| Formula | Space group | Case | Theory | Remark | Result |
|---|---|---|---|---|---|
| tetragonal FeCo$_{8}$ | I4/mmm, no. 139 | - | PBEsol | - | lattice constant a 7.385 Å; lattice constant c 3.474 Å; density 9.245 g/cm³; mean distance to the nearest neighbour 2.430 Å; shortest distance between two atoms 2.423 Å |
| LaAgZn2 | Pnma | (100) surface, 10.5 Å film | SevenNet-l3i5 (machine-learned potential) | - | surface energy 0.67 J/m² |
| LaNi2SbC | Cmcm | - | PBEsol | - | transverse speed of sound in a polycrystal 2.506 km/s; elastic Debye temperature 328.4 K |
| orthorhombic HfPt$_{2}$Cu | Pmmn, no. 59 | (100) facet, slab thickness = 9.1 Å | BEEF-vdW | - | density of states within about 0.2 eV of the Fermi level 0.379 states/eV per atom |
| monoclinic Pd$_{3}$AuSn | C2/c, no. 15 | (001) facet, slab thickness = 6.9 Å | r2SCAN | - | surface energy 1.11 J/m² |
| trigonal CaH$_{12}$O$_{6}$Cl$_{2}$ | P321, no. 150 | neutral vacancy on the Cl sublattice, supercell of 42 atoms | AM05 | - | net spin moment of the cell 0.998 μB; largest spin moment on one atom 0.153 μB |
| monoclinic Pb$_{3}$S$_{2}$Se | P2$_{1}$/m, no. 11 | - | PET-MAD-S 1.6 (machine-learned potential) | without LO-TO splitting | highest zone-center phonon frequency 217 cm⁻¹ |
| Ba2Ge6Te7Se | Cm | - | PET-OMat-S (machine-learned potential) | - | elastic Debye temperature 141.0 K |
| LiYbW2O8 | P2/c | neutral W vacancy, 48-atom cell | v2-sregTM | - | density of states within about 0.4 eV of the Fermi level 0.107 states/eV per atom |
| ZrPtSe4 | C2/m | sheet, 1 layer | HSE06+D3 | - | theoretical band gap 1.30 eV |
| orthorhombic W$_{8}$Ge$_{2}$GaSi$_{13}$ | Imm2, no. 44 | two solute atoms far from each other | HSE06 | - | density of states within about 0.4 eV of the Fermi level 0.164 states/eV per atom |
| tetragonal TiRu$_{4}$Ge$_{3}$ | I4/mmm, no. 139 | - | PBEsol | - | lowest optical phonon at the zone centre (negative if imaginary) 107.4 cm⁻¹ |